When a (110) film of NiAl5 (film thickness ~8 Å) is calculated with DFT (LDA), the electronic DOS in a window of about ±0.2 eV centered on the Fermi energy is 0.447 states/eV per atom.
When a sheet of HfSeTe (Pm) (number of layers: 2) is calculated with DFT (LDA), the electronic DOS in a window of about ±0.2 eV centered on the Fermi energy is 0.129 states/eV per atom.
We ran r2SCAN+D3(BJ)-ATM+SOC on HfTaSnSe6 (Cm) and found that its electronic DOS in a window of about ±0.2 eV centered on the Fermi energy is 0.240 states/eV per atom.
When the (001) surface plane of Ca3Ir2Zn3 (Cmcm) (14.8 Å thick) is calculated with DFT (LDA), the electronic DOS in a window of about ±0.2 eV centered on the Fermi energy is 0.243 states/eV per atom.